crystal & case & theory & result \\
\hline
gaseous AlH(NEt2) & name: (diethylamido)hydridoaluminium & ωB97X-D3(BJ) & Al–H distance (center to ligand) 1.610 angstrom; R_Al–N 1.788 angstrom; ∠H–Al–N 113 degrees \\
gaseous AlH(OH)⁺ & singlet, cation of: hydrido(hydroxo)aluminium & ωB97X-D3(BJ) & Al–H distance (center to ligand) 1.540 angstrom; R_Al–O 1.595 angstrom; ∠H–Al–O 180 degrees \\
gaseous AlH2(OEt)⁺ & doublet, cation of: ethoxodihydridoaluminium & ωB97X-D3(BJ) & Al–H distance (center to ligand) 1.556 angstrom; R_Al–O 1.824 angstrom; ∠H–Al–H 145 degrees; ∠H–Al–O 108 degrees \\
gaseous AlH(PH3)⁺ & doublet, cation of: hydrido(phosphine)aluminium & ωB97X-D3(BJ) & Al–H distance (center to ligand) 1.577 angstrom; R_Al–P 2.492 angstrom; ∠H–Al–P 105 degrees \\